First-principles data

Compound	System	Method	Remark	Bond length d(Cu-H) [Å]	min. Cu-Cu bond distance [Å]	Cu-Cu bond length (max) [Å]	Cu–N bond length to the adsorbate [Å]
bare Cu(111)	surface Cu atom (bonded to H and 9 Cu, and to N of the adsorbate; 0.2 Å above the adsorbate-free surface's top heavy atom) beside the adsorbed product of the step NH2* → NH* + H* (earlier: NH2 is adsorbed alone), coverage 1.14 per nm²	r²SCAN+rVV10	the product may have lower forms	1.74	2.47	2.67	1.90